First-principles data

V₄PtB₄ [No. 71] by r²SCAN -> formation energy -0.79 eV/atom